DFT results

crystal & system & method & remark & intensity-weighted harmonic frequency ΣI_iω_i/ΣI_i [cm^-1] \\
\hline
α-cristobalite SiO2(101) with 4.9 single silanols per nm² & band of the wag of CH2 bonded to C and N (mixed with the twist of CH2 bonded to C and N; 2 modes per cell) at the reacting site after the step O-SiMe3* + SiH2(NEt2)2 → O-SiH2(NEt2)* + SiMe3(NEt2) (earlier: SiMe3(NMe2) binds at O-H and loses NMe2 as HNMe2), 1.6 nm² cell & rev-vdW-DF2 & such values missed their lab check in r2SCAN+rVV10; the product may have lower forms & 1326 \\
(0001)-oriented β-Si$_{3}$N$_{4}$ with 6.0 NH$_{2}$ and 6.0 NH surface species per nm² & band of the umbrella of CH3 bonded to C (6 modes per cell) at the reacting site after the step N-H* + Mo(NtBu)2(NMe2)2 → N-Mo(NtBu)2(NMe2)* + HNMe2, supercell cross-section 1.5 nm² & rev-vdW-DF2 & such values missed their lab check in r2SCAN+rVV10; the product may have lower forms & 1335 \\